{"compound": "(2×1)-reconstructed Si(100) surface with each dimer atom capped by a single Cl", "system": "etch step (*Si)2(*SiCl)SiCl + HCl(g) → (*Si)(*SiCl)SiCl2 + *SiH (HCl breaking the Si-Si back bond; doped with As; As in place of a subsurface Si, two bonds from the site), 1.18 nm² cell", "method": "r²SCAN+rVV10", "remark": "a state is metallic, and so sensitive to the k-mesh", "zero-point correction to the adsorption energy before reaction [eV]": 0.01}